optB86b-vdW predicts that α-In$_{2}$Se$_{3}$-structured In$_{2}$S$_{3}$ bilayer, face to face through the fourfold sides, AcBbA BcCaB → AcBbA CaAbC sliding (P$_{⊥}$ = 1 GPa, sites bottom → top, anions uppercase) (remark: not checked against measurements; a layer's own planes slip at some shifts, so it may keep its form only by symmetry; this method probably binds layers somewhat too strongly; a change to the β form may be easier than sliding) has a barrier to relative in-plane translation of the layers of 31.34 meV per unit cell and an areal sliding energy barrier of 2.401 meV/Å².